r2SCAN+D3(BJ) run on tetragonal KBH4, Zn substituting for B, 1 in 8 finished: net spin magnetization integrated over the cell = 1 μB, max. atomic spin moment ms = 0.123 μB
PBEsol run on TiIn3Sc3Se8 (#166), Cd(In) defect, sublattice concentration 1/6 (remark: doubtful) finished: net spin magnetization integrated over the cell = 0.341 μB, max. atomic spin moment ms = 0.075 μB
PBEsol run on cubic antiperovskite Ca3GeO (Pm-3m), Sc substituting for Ca, 1 in 24 (remark: doubtful) finished: net spin magnetization integrated over the cell = 0.219 μB, max. atomic spin moment ms = 0.038 μB
PBEsol+SOC run on Al3GaN4 (#115), neutral V(Al) defect (site 2 of 2), supercell of 32 atoms (remark: doubtful) finished: net spin magnetization integrated over the cell = 0.499 μB, max. atomic spin moment ms = 0.163 μB, largest orbital moment magnitude on any atom = 0.000 μB
r2SCAN+D3(BJ) run on MgVO2 (I41/amd), Ti substituting for V, 1 in 8 finished: net spin magnetization integrated over the cell = 1 μB, max. atomic spin moment ms = 2.292 μB
rev-vdW-DF2 run on Al4GaB3N8 (#8), neutral N(i) defect, supercell of 48 atoms finished: net spin magnetization integrated over the cell = 1 μB, max. atomic spin moment ms = 0.270 μB
r2SCAN+D4 run on Al2Ga4InP7 (#160), neutral V(P) defect (site 1 of 7), supercell of 42 atoms (remark: doubtful) finished: net spin magnetization integrated over the cell = 1 μB
HSEsol run on rock-salt MgSe (Fm-3m), Ti substituting for Mg, 1 in 16 finished: net spin magnetization integrated over the cell = 2 μB, max. atomic spin moment ms = 1.576 μB
r2SCAN run on Ta2VO6 (P42/mnm), Te substituting for Ta, 12.5% Te (remark: not the ground state) finished: net spin magnetization integrated over the cell = 11 μB, max. atomic spin moment ms = 2.132 μB
HLE17 run on MnC2N2S2 (#2), neutral V(S) defect, supercell of 28 atoms finished: net spin magnetization integrated over the cell = 0.009 μB, max. atomic spin moment ms = 4.569 μB
TASK run on Li2CrCl4 (C2/c), neutral Cr interstitial, 28-atom cell (remark: not the ground state) finished: net spin magnetization integrated over the cell = 22 μB, max. atomic spin moment ms = 3.919 μB
BLYP run on YIrZn4 (F-43m), neutral Ir vacancy, 24-atom cell (remark: doubtful: the moment doesn't fit the electron count, so bands are partly filled on this k-mesh) finished: net spin magnetization integrated over the cell = 0.821 μB, max. atomic spin moment ms = 0.055 μB
PBEsol run on Ca2MnSe3 (Cmcm), Cu substituting for Mn, 1 in 6 finished: net spin magnetization integrated over the cell = 24 μB, max. atomic spin moment ms = 3.985 μB
r2SCAN+rVV10 run on BiTeO4 (#1), Pb(Bi) defect (site 3 of 3), sublattice concentration 1/8 (remark: doubtful) finished: net spin magnetization integrated over the cell = 1 μB
HSE12s run on barium chromate(V) (#166), La(Ba) defect (6-fold site), sublattice concentration 1/6 finished: net spin magnetization integrated over the cell = 5 μB, max. atomic spin moment ms = 1.637 μB
SCAN+rVV10 run on trigonal lithium niobate, Zn(Li) defect, sublattice concentration 1/8 (remark: doubtful) finished: net spin magnetization integrated over the cell = 0.316 μB, max. atomic spin moment ms = 0.063 μB